Compound; Symmetry; System; Functional; Remark; Result
In4AgPd3Ba2; C222, no. 21; -; v2-sregTM; -; N(E) within ~0.4 eV of E_F 0.598 states/eV per atom
rhombohedral NiMnLa2O6; R-3, no. 148; point defect Co_{Ni}, 1 out of 4; r2SCAN; -; "lattice parameter a 5.510 angstrom; lattice parameter c 13.19 angstrom; mean dopant–neighbour distance over the 6 closest atoms 2.017 angstrom; volume change per atom 0.164 %"
Sr5Si2As; I4/mcm; neutral Sr vacancy (8-fold site), 32-atom cell; HSE06; -; N(E) within ~0.4 eV of E_F 0.291 states/eV per atom
Sc2Te3; P-1, no. 2; point defect Sb_{Te} (4-fold site), 1 out of 18; LDA; doubtful: it includes the strain energy of another functional's geometry; substitution energy 1.55 eV
Bi4BaO6Cl2; I4/mmm, no. 139; point defect I_{Cl}, 1 out of 4; r2SCAN+D3(BJ); -; N(E) within ~0.4 eV of E_F 0.129 states/eV per atom
MoReS3Se; P2/m; -; rev-vdW-DF2; doubtful: it includes the strain energy of another functional's geometry; E_f -0.69 eV atom⁻¹
PrAu2In; Fm-3m; (110) surface, 5.0 Å film; PBEsol; -; γ_surf 0.91 J/m^2
AuMg2Ba; Cmcm, no. 63; -; PBEsol; -; bulk modulus B_0 35 GPa